{"compound": "CuIr3", "space_group": "Pm-3m", "method": "PET-OMAD-S (machine-learned potential)", "bulk modulus B [GPa]": 297}